C₂H₄Sb₄ (No. 9) (at 3 gigapascals) was studied in rVV10, where its lowest q = 0 optical phonon frequency ν_opt (minus sign if imaginary) equals 56.91 1/cm.
Within r2SCAN meta-GGA, ZnMgC (No. 93) is found to have a reciprocal of the direction-averaged inverse hole effective mass of 0.211 m_e, a median optical transition energy of 4.550 eV and a total energy with respect to the F4̄3m-ordered phase of 87.00 meV per atom.
Hf₂NaN₃ (No. 164) was studied in DFT-LDA, where its cell volume per atom equals 12.1 Å³/atom.
Within TM, HfZr2N (Immm) is found to have a DOS within ~0.2 eV of EF of 0.533 states/eV per atom and an average electron speed at the Fermi level of 3.770 10⁵ m/s.
Ni₂Co₃IrRu₂ (No. 47) (-1.5% biaxial strain parallel to (001)) was studied in DFT-LDA, where its net magnetization equals 0.56 μB per atom.
Within r2SCAN meta-GGA, Al₂Ga₃InFe₆ (No. 8) is found to have a DOS within ~0.4 eV of EF of 0.576 states/eV per atom, a spin polarization around the Fermi energy of -44.65 % and a maximum local spin moment of 2.629 μ_B.
Within r2SCAN+rVV10, Pt₂WS₄Se₂ (No. 156) is found to have a cell volume per atom of 19.9 Å³/atom.
Cd3Sn3Se4Te2 (C2/m) was studied in DFT (PBEsol), where its cell volume per atom equals 25.9 Å³/atom.
Within rev-vdW-DF2, BCl₃ (No. 176) (at 8 gigapascals) is found to have a C33 of 79.39 GPa, a C44 of 14.83 GPa and a ν_VRH of 0.292.
Hg₂Cd₂MgTe₅ (No. 119) (uniaxial strain ∥ [001]: -1%) was studied in DFT-LDA (remark: doubtful: the gap is so narrow that the bands may be crossed or inverted), where its theoretical band gap equals 0.12 eV.
Cs2RhCl4IBr (I4mm) was studied in vdW-DF-C09, where its DOS within ~0.2 eV of EF equals 1.082 states/eV per atom, its spin polarization around the Fermi energy equals -46.71 % and its maximum local spin moment equals 0.410 μ_B.
Within r2SCAN meta-GGA, V2NiRu7Si6 (Fmm2) (-2.25% biaxial strain in the (001) plane) is found to have a d_max from V to its first coordination shell of 3.078 angstrom and a (001) out-of-plane strain of 2.427 %.
Within DSH, Cd2HfTiO6 (R3) (-3% uniaxial strain along [0001]) is found to have a theoretical minimum direct band gap of 5.635 eV.
Within DFT (PBEsol), PtCoU₂Ge (No. 26) is found to have a cell volume per atom of 17.5 Å³/atom.
Within MEAM (force field), Ni₆CoMn (No. 25) (uniaxial strain ∥ [001]: +0.75%) is found to have a cell volume per atom of 11.2 Å³/atom.
Within DFT (PBEsol), PdCoN₃ (No. 161) is found to have a DOS within ~0.2 eV of EF of 0.531 states/eV per atom.
SnBi₂GeSb₂Te₈ (No. 6) was studied in CAM-B3LYP, where its theoretical band gap equals 2.71 eV.
Hg₂MgSTe₂ (No. 8) (at 1 gigapascals) was studied in HSE06 hybrid DFT, where its theoretical minimum direct band gap equals 0.895 eV.
Al₄CuPtCa₂ (No. 38) (cell parameters taken from Ba₂PtCuAl₄) was studied in r2SCAN meta-GGA, where its bulk elastic modulus equals 18 GPa.
SnPb₂SiSb₄ (No. 82) (at 1.5 gigapascals) was studied in optB88-vdW, where its cell volume per atom equals 29.0 Å³/atom.
Zr2N2Te (P-3m1) (+1.5% uniaxial strain along [11-20]) was studied in DFT (PBEsol), where its cell volume per atom equals 16.5 Å³/atom.
Within SCAN, BaHgGe (P63/mmc) (on the lattice of BaHgSn) (remark: doubtful) is found to have a DOS within ~0.2 eV of EF of 0.077 states/eV per atom.
Sn₅Si₄C₃ (No. 6) (cell parameters taken from Ge₅Si₄C₃) was studied in HSE06 hybrid DFT, where its DOS within ~0.4 eV of EF equals 0.095 states/eV per atom.
Within DFT (PBEsol), Ga₃InCo₄La₂ (No. 115) (uniaxial strain ∥ [001]: +1%) is found to have a DOS within ~0.2 eV of EF of 0.637 states/eV per atom, a strain energy of 0.435 meV per atom and a uniaxial stress σ (positive in tension) of 0.944 GPa.